Formula; Space group; Case; Method; Result
Fe3CoPt5Ni3; P2/m; neutral platinum-on-nickel antisite (Pt(Ni)) (next to 1 Co, 4 Fe and 7 Pt), 24-atom supercell; r2SCAN+rVV10; "density of states within about 0.4 eV of the Fermi level 0.539 states/eV per atom; spin polarisation near the Fermi level -41.06 %; net spin moment of the cell 32.7 μB; largest spin moment on one atom 3.463 μB"
Ca2Au2Pb; P4/mbm; (100) surface plane, 7.9-Å-thick slab; DFT (PBEsol); work function 3.28 eV
CoCuAl; F-43m; (110) surface plane, 7.7-Å-thick slab; DFT (PBE); magnetic moment 0.48 μB per atom
In4As3P; P-43m; -; DFT (PBE); energy of mixing from InP and InAs in the F-43m structure 5.054 meV/atom